Relaxed structures from a DFT study of Se on As's site in GaAs (F-43m)

They can include metastable forms and reference structures, such as a clean host or a free molecule. Learned potentials proposed many of the starting structures, and made any amorphous part.

A periodic cell (As127Ga128Se, charge +1), relaxed in HSE06:
256
Lattice="-11.3671 11.3671 11.3671 11.3671 -11.3671 11.3671 11.3671 11.3671 -11.3671" pbc="T T T"
Ga 11.36 11.359 -11.36
Ga 11.364 8.523 -8.522
Ga 8.525 11.365 -8.525
As 7.106 7.107 -7.106
As 12.788 7.105 -7.104
As 9.946 9.946 -7.104
As 7.105 12.788 -7.105
Ga 5.681 5.702 -5.681
Ga 11.37 5.684 -5.681
Ga 8.525 8.528 -5.681
Ga 5.684 11.369 -5.684
Ga 5.686 17.042 -5.687
As 12.791 4.264 -4.263
As 4.262 7.115 -4.263
As 9.946 7.104 -4.263
As 7.105 9.949 -4.263
As 4.262 12.788 -4.263
As 4.262 18.461 -4.263
Ga 11.375 2.845 -2.839
Ga 17.049 2.842 -2.841
Ga 5.746 2.905 -2.779
Ga 2.843 5.703 -2.844
Ga 8.532 5.69 -2.833
Ga 14.211 5.685 -2.841
Ga 5.686 8.534 -2.839
Ga 11.367 8.526 -2.84
Ga 2.841 11.369 -2.841
Ga 8.526 11.369 -2.841
Ga 5.684 14.207 -2.841
Ga 2.838 17.042 -2.839
As 1.414 1.436 -1.414
As 12.791 1.421 -1.42
As 18.469 1.421 -1.42
As 4.247 4.269 -1.414
As 9.949 4.263 -1.42
As 15.63 4.264 -1.42
As 1.419 7.108 -1.419
As 7.105 7.108 -1.42
As 12.788 7.105 -1.421
As 4.262 9.949 -1.42
As 9.946 9.947 -1.421
As 1.42 12.788 -1.42
As 7.105 12.788 -1.42
As 4.262 15.627 -1.42
As 1.42 18.469 -1.42
Ga 5.681 0.002 0.019
Ga 11.37 0.002 0
Ga 17.048 -0.001 0.001
Ga 2.843 2.84 0.019
Ga 14.211 2.843 0.001
Ga 19.889 2.84 0.001
Ga 8.532 2.85 0.007
Ga 0 5.683 0
Ga 5.692 5.69 0.007
Ga 11.37 5.687 0.003
Ga 2.844 8.528 0
Ga 8.528 8.529 0.003
Ga 0 11.365 0
Ga 5.684 11.369 0.001
Ga 2.841 14.207 0.001
Ga -0.003 17.047 0.003
Ga 5.681 17.048 0
Ga 2.833 19.886 0.007
As 1.42 -1.421 1.424
As 7.106 -1.422 1.424
As 12.788 -1.42 1.421
As 18.471 -1.421 1.421
As -1.421 1.422 1.421
As 4.262 1.421 1.432
As 9.946 1.42 1.421
As 15.63 1.421 1.421
As 1.419 4.264 1.424
As 7.105 4.263 1.424
As 12.788 4.263 1.421
As -1.42 7.104 1.42
As 4.262 7.104 1.421
As 9.947 7.105 1.422
As 1.421 9.946 1.421
As 7.104 9.947 1.421
As 12.786 9.945 1.418
As -1.421 12.789 1.421
As 4.262 12.788 1.421
As 1.421 15.629 1.421
As -1.422 18.471 1.422
Ga 5.681 -2.842 2.845
Ga 11.364 -2.838 2.839
Ga 17.048 -2.839 2.842
Ga 8.525 0.002 2.845
Ga 14.208 0.002 2.841
Ga -0.001 2.84 2.845
Ga 11.367 2.844 2.842
Ga 17.051 2.84 2.841
Ga -2.839 5.68 2.839
Ga 2.844 5.684 2.845
Ga 8.528 5.687 2.845
Ga 14.211 5.681 2.842
Ga 0.003 8.523 2.839
Ga 5.685 8.526 2.842
Ga 11.367 8.526 2.842
Ga -2.835 11.359 2.835
Ga 2.844 11.366 2.841
Ga 8.522 11.369 2.842
Ga 0.003 14.207 2.842
Ga 5.681 14.21 2.841
Ga -2.842 17.05 2.842
Ga 2.84 17.05 2.842
Ga 2.838 -0.003 2.85
Ga 5.687 2.845 2.85
As 7.104 -4.262 4.263
As 12.787 -4.259 4.262
As 4.262 -1.422 4.266
As 9.946 -1.42 4.263
As 15.63 -1.418 4.262
As 1.42 1.421 4.266
As 7.105 1.421 4.266
As 12.787 1.421 4.262
As -1.421 4.262 4.263
As 4.262 4.264 4.266
As 9.946 4.263 4.263
As 15.629 4.26 4.262
As -4.262 7.101 4.262
As 1.421 7.105 4.263
As 7.104 7.105 4.263
As 12.786 7.102 4.261
As -1.418 9.946 4.262
As 4.263 9.945 4.262
As 9.943 9.945 4.261
As -4.257 12.803 4.256
As 1.424 12.788 4.262
As 7.101 12.788 4.262
As -1.418 15.631 4.261
As 4.262 15.631 4.262
Ga -5.621 11.304 5.621
Ga 5.681 -5.682 5.683
Ga 11.36 -5.677 5.675
Ga 2.841 -2.843 5.686
Ga 8.525 -2.841 5.682
Ga 14.206 -2.833 5.681
Ga -0.001 -0.001 5.686
Ga 5.684 0 5.685
Ga 11.366 0.002 5.683
Ga -2.841 2.84 5.683
Ga 2.841 2.842 5.685
Ga 8.526 2.843 5.686
Ga 14.208 2.84 5.683
Ga 0 5.683 5.682
Ga 5.684 5.685 5.686
Ga 11.367 5.681 5.686
Ga -2.835 8.519 5.675
Ga 2.844 8.525 5.683
Ga 8.522 8.525 5.686
Ga 14.211 8.507 5.686
Ga 0.008 11.364 5.681
Ga 5.682 11.367 5.683
Ga 11.348 11.369 5.685
Ga -2.823 14.207 5.686
Ga 2.843 14.209 5.683
Ga 8.517 14.212 5.681
As 7.101 -7.103 7.105
As 12.781 -7.098 7.12
As 4.262 -4.262 7.105
As 9.946 -4.263 7.105
As 1.42 -1.422 7.105
As 7.105 -1.422 7.104
As 12.787 -1.418 7.105
As -1.421 1.421 7.105
As 4.262 1.421 7.105
As 9.946 1.421 7.105
As -4.262 4.26 7.105
As 1.42 4.264 7.104
As 7.105 4.264 7.105
As 12.787 4.26 7.104
As -1.421 7.105 7.105
As 4.262 7.105 7.105
As 9.946 7.105 7.104
As -4.257 9.94 7.12
As 1.424 9.945 7.105
As 7.101 9.945 7.105
As 12.781 9.94 7.089
Se -7.105 12.788 7.105
As -1.41 12.788 7.105
As 4.262 12.788 7.105
As 9.935 12.788 7.105
As -4.257 15.636 7.089
Ga 8.522 -5.683 8.523
Ga 5.684 -2.842 8.523
Ga 11.367 -2.839 8.523
Ga 2.841 0 8.524
Ga 8.526 -0.001 8.523
Ga -0.001 2.843 8.523
Ga 5.684 2.842 8.524
Ga 11.366 2.84 8.526
Ga -2.842 5.681 8.523
Ga 2.841 5.685 8.523
Ga 8.525 5.683 8.527
Ga -5.686 8.506 8.524
Ga 0.003 8.525 8.523
Ga 5.681 8.525 8.526
Ga 11.36 8.519 8.534
Ga -2.823 11.369 8.523
Ga 2.843 11.367 8.526
Ga 8.517 11.364 8.529
Ga -8.589 11.304 8.589
As 9.943 -7.103 9.948
As 7.104 -4.262 9.946
As 4.262 -1.422 9.944
As 9.946 -1.421 9.946
As 1.42 1.421 9.944
As 7.105 1.421 9.944
As -1.421 4.263 9.946
As 4.262 4.264 9.944
As 9.946 4.262 9.946
As -4.261 7.102 9.948
As 1.421 7.105 9.946
As 7.104 7.105 9.946
As -1.418 9.945 9.948
As 4.262 9.945 9.947
As 9.943 9.946 9.947
As -7.089 9.94 9.953
As -4.256 12.773 9.953
Ga 5.685 -5.684 11.367
Ga 2.844 -2.842 11.364
Ga 8.528 -2.844 11.364
Ga 0 0.002 11.364
Ga 5.686 -0.003 11.359
Ga -2.842 2.844 11.367
Ga 2.838 2.845 11.359
Ga 8.525 2.84 11.364
Ga -0.003 5.687 11.364
Ga 5.681 5.684 11.364
Ga -2.842 8.526 11.367
Ga 2.84 8.526 11.367
Ga 8.522 8.523 11.37
As 7.104 -7.105 12.788
As 4.262 -4.262 12.788
As 7.105 -1.421 12.785
As -1.421 1.42 12.788
As 4.262 1.421 12.777
As -4.263 4.263 12.788
As 1.42 4.263 12.785
As 7.106 4.264 12.785
As -7.104 7.105 12.788
As -1.422 7.105 12.787
As 4.263 7.104 12.788
Ga 5.692 -2.848 14.203
Ga 2.843 0.002 14.19
Ga 5.681 2.84 14.19
Ga -0.007 2.85 14.202
Ga -2.845 5.686 14.206
Ga 2.833 5.69 14.202
As 4.247 -1.427 15.623
As 1.414 1.406 15.623
As -1.424 4.263 15.629
As 4.278 4.269 15.623
Ga 2.779 2.905 16.988
Ga -0.019 2.84 19.891

A periodic cell (As127Ga128Se, charge +1), relaxed in DD-r2SCAN (8.6% exact exchange):
256
Lattice="-11.3151 11.3151 11.3151 11.3151 -11.3151 11.3151 11.3151 11.3151 -11.3151" pbc="T T T"
Ga 11.308 11.307 -11.308
Ga 11.312 8.484 -8.483
Ga 8.485 11.313 -8.485
As 7.073 7.075 -7.073
As 12.729 7.072 -7.071
As 9.9 9.901 -7.071
As 7.072 12.729 -7.073
Ga 5.655 5.676 -5.655
Ga 11.317 5.658 -5.655
Ga 8.486 8.489 -5.655
Ga 14.142 8.485 -5.655
Ga 5.657 11.317 -5.658
Ga 5.66 16.964 -5.66
As 12.732 4.244 -4.243
As 4.243 7.083 -4.243
As 9.9 7.072 -4.244
As 7.072 9.903 -4.243
As 12.728 9.9 -4.243
As 4.243 12.73 -4.243
As 4.243 18.376 -4.243
Ga 11.323 2.832 -2.825
Ga 16.97 2.829 -2.828
Ga 5.721 2.892 -2.765
Ga 2.83 5.676 -2.83
Ga 8.492 5.664 -2.82
Ga 14.145 5.658 -2.828
Ga 5.66 8.495 -2.825
Ga 11.315 8.487 -2.827
Ga 2.828 11.317 -2.828
Ga 8.487 11.317 -2.828
Ga 5.657 14.142 -2.828
Ga 2.825 16.964 -2.825
As 1.407 1.429 -1.408
As 12.732 1.414 -1.413
As 18.384 1.414 -1.413
As 4.228 4.25 -1.408
As 9.903 4.244 -1.414
As 15.558 4.244 -1.413
As 1.412 7.075 -1.413
As 7.072 7.075 -1.414
As 12.729 7.072 -1.414
As 4.243 9.903 -1.413
As 9.9 9.901 -1.414
As 1.413 12.729 -1.413
As 7.072 12.73 -1.413
As 4.243 15.555 -1.413
As 1.413 18.384 -1.414
Ga 5.655 0.002 0.019
Ga 11.317 0.002 0.001
Ga 16.97 -0.001 0.001
Ga 2.83 2.827 0.019
Ga 8.492 2.837 0.007
Ga 14.145 2.83 0.001
Ga 19.798 2.827 0.001
Ga 0 5.657 0
Ga 5.665 5.664 0.007
Ga 11.318 5.66 0.003
Ga 2.83 8.489 0
Ga 8.489 8.49 0.003
Ga 0 11.313 0
Ga 5.658 11.317 0.001
Ga 2.827 14.142 0.001
Ga -0.003 16.969 0.003
Ga 5.655 16.97 0.001
Ga 2.82 19.795 0.007
As 1.413 -1.415 1.418
As 7.073 -1.416 1.418
As 12.729 -1.414 1.415
As 18.386 -1.414 1.415
As -1.415 1.415 1.415
As 4.243 1.414 1.425
As 9.9 1.414 1.415
As 15.558 1.414 1.415
As 1.412 4.245 1.417
As 7.072 4.244 1.418
As 12.729 4.243 1.415
As -1.414 7.071 1.414
As 4.242 7.072 1.414
As 9.901 7.073 1.415
As 1.414 9.901 1.415
As 7.071 9.901 1.415
As 12.727 9.899 1.412
As -1.415 12.73 1.415
As 4.243 12.729 1.415
As 1.414 15.558 1.415
As -1.416 18.386 1.416
Ga 5.655 -2.829 2.832
Ga 11.312 -2.825 2.826
Ga 16.97 -2.826 2.829
Ga 2.825 -0.003 2.837
Ga 8.486 0.002 2.832
Ga 14.142 0.002 2.828
Ga -0.001 2.827 2.832
Ga 5.66 2.832 2.837
Ga 11.315 2.831 2.83
Ga 16.973 2.827 2.828
Ga -2.827 5.654 2.826
Ga 2.83 5.658 2.832
Ga 8.489 5.66 2.832
Ga 14.145 5.655 2.829
Ga 0.003 8.484 2.826
Ga 5.659 8.487 2.829
Ga 11.315 8.487 2.829
Ga -2.823 11.307 2.822
Ga 2.83 11.314 2.828
Ga 8.483 11.317 2.829
Ga 0.002 14.142 2.829
Ga 5.655 14.145 2.828
Ga -2.83 16.972 2.829
Ga 2.826 16.972 2.83
As 7.071 -4.243 4.244
As 12.728 -4.24 4.243
As 4.243 -1.415 4.246
As 9.9 -1.414 4.244
As 15.558 -1.412 4.242
As 1.413 1.414 4.246
As 7.072 1.414 4.246
As 12.728 1.415 4.242
As -1.415 4.243 4.243
As 4.243 4.244 4.246
As 9.9 4.243 4.244
As 15.558 4.24 4.242
As -4.243 7.069 4.243
As 1.414 7.072 4.243
As 7.071 7.072 4.244
As 12.727 7.069 4.242
As -1.412 9.9 4.243
As 4.243 9.9 4.242
As 9.897 9.899 4.242
As -4.237 12.744 4.237
As 1.417 12.729 4.242
As 7.069 12.729 4.242
As -1.412 15.56 4.242
As 4.242 15.559 4.242
Ga 11.308 -5.651 5.65
Ga -2.823 8.48 5.65
Ga -5.595 11.252 5.594
Ga 5.655 -5.657 5.657
Ga 8.485 -2.828 5.656
Ga 14.14 -2.82 5.655
Ga -0.001 -0.001 5.66
Ga 5.657 0 5.66
Ga 11.314 0.002 5.657
Ga -2.828 2.827 5.657
Ga 2.828 2.829 5.659
Ga 8.487 2.83 5.66
Ga 14.143 2.827 5.658
Ga 0 5.657 5.656
Ga 5.658 5.659 5.66
Ga 11.314 5.655 5.66
Ga 2.83 8.485 5.657
Ga 8.483 8.486 5.66
Ga 14.145 8.468 5.66
Ga 0.008 11.312 5.655
Ga 5.655 11.315 5.657
Ga 11.296 11.317 5.66
Ga -2.811 14.142 5.66
Ga 2.83 14.144 5.658
Ga 8.477 14.147 5.655
As 7.069 -7.071 7.072
As 12.722 -7.065 7.087
As 4.243 -4.243 7.072
As 9.9 -4.243 7.073
As 7.072 -1.415 7.072
As 12.728 -1.412 7.072
As -1.415 1.414 7.072
As 4.243 1.414 7.072
As 9.9 1.414 7.072
As -4.243 4.24 7.072
As 1.413 4.244 7.072
As 7.072 4.244 7.072
As 12.728 4.24 7.072
As -1.415 7.072 7.073
As 4.243 7.072 7.072
As 9.9 7.072 7.071
As -4.237 9.894 7.087
As 1.417 9.9 7.072
As 7.069 9.9 7.072
As 12.722 9.894 7.057
Se -7.073 12.729 7.072
As -1.404 12.729 7.072
As 4.243 12.729 7.072
As 9.889 12.73 7.072
As -4.237 15.565 7.057
Ga 8.483 -5.657 8.485
Ga 5.658 -2.83 8.484
Ga 11.314 -2.826 8.485
Ga 2.828 0 8.485
Ga 8.487 -0.001 8.484
Ga -0.001 2.83 8.484
Ga 5.657 2.829 8.485
Ga 11.314 2.827 8.487
Ga -2.829 5.655 8.484
Ga 2.827 5.659 8.484
Ga 8.485 5.657 8.488
Ga -5.66 8.468 8.485
Ga 0.002 8.486 8.484
Ga 5.655 8.485 8.487
Ga 11.308 8.48 8.495
Ga -2.811 11.317 8.485
Ga 2.83 11.315 8.487
Ga 8.477 11.312 8.49
Ga -8.55 11.252 8.55
As 9.897 -7.07 9.903
As 7.071 -4.243 9.9
As 4.243 -1.415 9.898
As 9.9 -1.414 9.9
As 1.413 1.414 9.898
As 7.072 1.415 9.898
As -1.415 4.243 9.9
As 4.243 4.244 9.898
As 9.9 4.243 9.901
As -4.242 7.069 9.903
As 1.414 7.072 9.9
As 7.071 7.072 9.901
As -7.058 9.894 9.907
As -1.412 9.899 9.903
As 4.242 9.9 9.902
As 9.897 9.9 9.902
As -4.237 12.714 9.907
Ga 5.659 -5.658 11.315
Ga 2.83 -2.829 11.312
Ga 8.489 -2.832 11.312
Ga -0.001 0.002 11.312
Ga 5.66 -0.003 11.307
Ga -2.83 2.831 11.315
Ga 2.825 2.832 11.307
Ga 8.486 2.827 11.312
Ga -0.003 5.66 11.312
Ga 5.655 5.658 11.312
Ga -2.83 8.487 11.315
Ga 2.826 8.487 11.315
Ga 8.482 8.484 11.318
As 7.071 -7.072 12.73
As 4.242 -4.243 12.73
As 7.072 -1.415 12.726
As -1.415 1.414 12.73
As 4.243 1.414 12.719
As -4.244 4.243 12.73
As 1.413 4.244 12.726
As 7.073 4.245 12.727
As -7.072 7.072 12.73
As -1.416 7.073 12.729
As 4.244 7.072 12.73
Ga 5.665 -2.835 14.137
Ga 2.83 0.002 14.125
Ga -0.007 2.837 14.137
Ga 5.655 2.827 14.125
Ga -2.833 5.66 14.141
Ga 2.82 5.664 14.137
As 4.228 -1.421 15.552
As 1.407 1.4 15.552
As -1.418 4.244 15.558
As 4.258 4.25 15.552
Ga 2.765 2.892 16.909
Ga -0.019 2.827 19.8

A periodic cell (As127Ga128Se, charge +1), relaxed in r2SCAN:
256
Lattice="-11.3357 11.3357 11.3357 11.3357 -11.3357 11.3357 11.3357 11.3357 -11.3357" pbc="T T T"
Ga 11.328 11.327 -11.329
Ga 11.332 8.499 -8.498
Ga 8.501 11.334 -8.501
As 7.086 7.088 -7.086
As 12.752 7.085 -7.084
As 9.918 9.919 -7.084
As 7.085 12.752 -7.086
Ga 5.665 5.687 -5.666
Ga 11.338 5.668 -5.666
Ga 8.501 8.505 -5.666
Ga 5.668 11.337 -5.668
Ga 5.67 16.995 -5.671
As 12.755 4.252 -4.251
As 18.417 4.252 -4.251
As 4.25 7.096 -4.251
As 9.918 7.085 -4.252
As 7.085 9.922 -4.251
As 12.751 9.918 -4.25
As 4.25 12.753 -4.251
As 4.25 18.41 -4.251
Ga 11.344 2.837 -2.831
Ga 17.001 2.834 -2.833
Ga 5.731 2.898 -2.77
Ga 2.835 5.687 -2.836
Ga 8.508 5.674 -2.825
Ga 14.171 5.669 -2.833
Ga 5.67 8.51 -2.831
Ga 11.336 8.502 -2.832
Ga 2.833 11.337 -2.833
Ga 8.502 11.338 -2.833
Ga 5.668 14.168 -2.833
Ga 2.83 16.995 -2.831
As 1.41 1.432 -1.41
As 12.755 1.417 -1.416
As 18.417 1.417 -1.416
As 4.235 4.258 -1.41
As 9.922 4.252 -1.416
As 15.586 4.252 -1.416
As 1.415 7.088 -1.415
As 7.085 7.088 -1.416
As 12.753 7.085 -1.417
As 4.25 9.922 -1.416
As 9.918 9.919 -1.417
As 1.415 12.752 -1.416
As 7.085 12.753 -1.416
As 4.25 15.584 -1.416
As 1.416 18.417 -1.416
Ga 5.665 0.002 0.019
Ga 11.338 0.002 0
Ga 17.001 -0.001 0.001
Ga 2.835 2.832 0.019
Ga 8.508 2.842 0.007
Ga 14.171 2.835 0.001
Ga 19.834 2.832 0
Ga 0 5.668 0
Ga 5.676 5.675 0.007
Ga 11.338 5.671 0.003
Ga 2.835 8.505 0
Ga 8.504 8.505 0.003
Ga 0 11.334 0
Ga 5.668 11.338 0.001
Ga 2.833 14.168 0.001
Ga -0.003 17 0.003
Ga 5.665 17.001 0
Ga 2.825 19.831 0.007
As 1.416 -1.418 1.421
As 7.086 -1.419 1.42
As 12.752 -1.416 1.417
As 18.419 -1.417 1.417
As -1.417 1.418 1.417
As 4.25 1.417 1.428
As 9.918 1.416 1.417
As 15.586 1.417 1.417
As 1.415 4.253 1.42
As 7.085 4.252 1.421
As 12.753 4.251 1.417
As -1.417 7.084 1.416
As 4.249 7.085 1.417
As 9.919 7.086 1.418
As 1.417 9.919 1.417
As 7.084 9.919 1.417
As 12.75 9.917 1.414
As -1.418 12.754 1.417
As 4.25 12.753 1.417
As 1.417 15.586 1.417
As -1.418 18.42 1.418
Ga 5.665 -2.834 2.837
Ga 11.332 -2.83 2.831
Ga 17.001 -2.831 2.834
Ga 2.83 -0.003 2.843
Ga 8.501 0.002 2.837
Ga 14.168 0.002 2.833
Ga -0.001 2.832 2.837
Ga 5.67 2.837 2.843
Ga 11.336 2.836 2.835
Ga 17.004 2.832 2.833
Ga -2.832 5.665 2.831
Ga 2.835 5.668 2.837
Ga 8.504 5.671 2.838
Ga 14.171 5.665 2.834
Ga 0.003 8.499 2.831
Ga 5.669 8.502 2.835
Ga 11.335 8.502 2.835
Ga -2.828 11.327 2.828
Ga 2.835 11.335 2.833
Ga 8.498 11.338 2.834
Ga 0.002 14.168 2.834
Ga 5.665 14.17 2.833
Ga -2.835 17.003 2.835
Ga 2.831 17.003 2.835
As 12.75 7.082 4.249
As 9.915 9.917 4.249
As -4.245 12.768 4.244
As -1.415 15.588 4.249
As 7.084 -4.251 4.251
As 12.751 -4.247 4.25
As 4.25 -1.418 4.254
As 9.918 -1.416 4.251
As 15.586 -1.414 4.25
As 1.415 1.417 4.254
As 7.085 1.417 4.254
As 12.751 1.417 4.25
As 15.586 4.248 4.25
As -1.417 4.25 4.251
As 4.25 4.252 4.254
As 9.918 4.251 4.252
As -4.251 7.082 4.25
As 1.417 7.085 4.251
As 7.084 7.085 4.252
As -1.414 9.918 4.25
As 4.251 9.918 4.25
As 1.419 12.753 4.25
As 7.081 12.753 4.25
As 4.25 15.588 4.25
Ga -5.604 11.272 5.604
Ga 5.665 -5.667 5.667
Ga 11.328 -5.661 5.66
Ga 2.833 -2.835 5.67
Ga 8.501 -2.833 5.666
Ga 14.166 -2.825 5.665
Ga -0.001 -0.001 5.67
Ga 5.668 0 5.67
Ga 11.334 0.002 5.667
Ga -2.834 2.832 5.667
Ga 2.833 2.834 5.67
Ga 8.502 2.835 5.67
Ga 14.169 2.832 5.668
Ga 0 5.667 5.666
Ga 5.668 5.669 5.67
Ga 11.335 5.665 5.67
Ga -2.828 8.495 5.66
Ga 2.835 8.501 5.667
Ga 8.498 8.502 5.67
Ga 14.171 8.483 5.67
Ga 0.008 11.333 5.665
Ga 5.666 11.335 5.668
Ga 11.316 11.338 5.67
Ga -2.816 14.168 5.67
Ga 2.835 14.17 5.668
Ga 8.493 14.173 5.665
As 12.745 -7.078 7.1
As 4.25 -4.251 7.085
As 9.918 -4.251 7.086
As 7.085 -1.418 7.085
As 12.751 -1.414 7.085
As -1.418 1.417 7.085
As 4.25 1.417 7.085
As 9.918 1.417 7.085
As -4.25 4.248 7.085
As 12.751 4.248 7.085
As 1.415 4.252 7.085
As 7.085 4.252 7.085
As -1.418 7.085 7.086
As 4.25 7.085 7.085
As 9.918 7.085 7.084
As -4.245 9.912 7.1
As 1.419 9.918 7.085
As 7.081 9.918 7.085
As 12.745 9.912 7.07
Se -7.085 12.753 7.085
As -1.407 12.753 7.085
As 4.25 12.753 7.085
As 9.907 12.753 7.085
As -4.245 15.593 7.07
Ga 8.498 -5.668 8.5
Ga 5.668 -2.835 8.5
Ga 11.335 -2.831 8.5
Ga 2.833 0 8.5
Ga 8.502 -0.001 8.5
Ga -0.001 2.835 8.5
Ga 5.668 2.834 8.5
Ga 11.334 2.832 8.503
Ga -2.834 5.665 8.5
Ga 2.833 5.669 8.5
Ga 8.501 5.667 8.504
Ga -5.67 8.483 8.5
Ga 0.002 8.502 8.5
Ga 5.665 8.501 8.503
Ga 11.328 8.495 8.51
Ga -2.816 11.338 8.5
Ga 2.835 11.335 8.502
Ga 8.493 11.333 8.505
Ga -8.566 11.272 8.566
As 9.915 -7.083 9.921
As 7.084 -4.251 9.918
As 4.25 -1.418 9.916
As 9.918 -1.417 9.918
As 1.415 1.417 9.916
As 7.085 1.417 9.916
As -1.417 4.251 9.918
As 4.25 4.252 9.916
As 9.918 4.25 9.919
As -4.25 7.082 9.921
As 1.417 7.085 9.918
As 7.084 7.085 9.919
As -7.07 9.912 9.926
As -1.414 9.917 9.921
As 4.25 9.918 9.92
As 9.915 9.918 9.92
As -4.245 12.738 9.926
Ga 5.669 -5.668 11.335
Ga 2.835 -2.834 11.333
Ga 8.504 -2.837 11.333
Ga -0.001 0.002 11.333
Ga 5.67 -0.003 11.327
Ga -2.835 2.836 11.335
Ga 2.83 2.837 11.327
Ga 8.501 2.832 11.333
Ga -0.003 5.671 11.333
Ga 5.665 5.668 11.333
Ga -2.835 8.502 11.336
Ga 2.831 8.502 11.335
Ga 8.498 8.499 11.339
As 7.085 -1.418 12.75
As 4.25 1.417 12.742
As 1.416 4.252 12.75
As 7.086 4.253 12.75
As 7.084 -7.085 12.753
As 4.249 -4.251 12.753
As -1.417 1.416 12.753
As -4.252 4.251 12.753
As -7.084 7.085 12.753
As -1.418 7.086 12.752
As 4.251 7.085 12.753
Ga 5.676 -2.84 14.163
Ga 2.835 0.002 14.151
Ga -0.007 2.842 14.163
Ga 5.665 2.832 14.151
Ga -2.838 5.671 14.167
Ga 2.825 5.675 14.163
As 4.235 -1.424 15.58
As 1.41 1.402 15.58
As -1.421 4.252 15.586
As 4.265 4.258 15.58
Ga 2.769 2.898 16.94
Ga -0.019 2.832 19.836
